{"compound": "Bi2InRb3", "space_group": "Ibam", "system": "H in an interstitial position (H_i)", "method": "r²SCAN+rVV10, against HSE06's band edges", "depth ΔE of the deepest defect level from the closer of Ec and Ev [eV]": 0.05, "donor ionisation energy (EC − ED) [eV]": 0.05, "acceptor level above the VBM [eV]": 0.58, "formation energy of interstitial H⁺ with the Fermi level at the valence band maximum [eV]": 0.79}